* ferroelectric LiNbO3 (R3c), Sn on Nb's site: DFT (r2SCAN) (remark: this charge state isn't settled) Bader charge of the Sn atom (defect charge +3) 2.56 e
* fluorinated rutile SnO2(110), with 9.3 F per nm², top Sn atom (originally bonded to 5 O and 1 F) carrying 2 OCH3 (the surface has 2 F fewer), 1.29 nm² cell: r²SCAN+rVV10 (remark: a state may be metastable; sensitive to the slab's thickness) Bader charge of the Sn atom 2.56 e, total Bader charge of the ligands -1.17 e, outward displacement of the Sn atom 0.06 Å, length of the Sn atom's shortest bond to the surface 2.06 Å, number of the Sn atom's remaining bonds to the surface 4